[DFT (r2SCAN)] Aurivillius-phase SrBi2Ta2O9 [Cmc21], interstitial Ar: d_min(Ar–O), q = 0 = 2.61 Å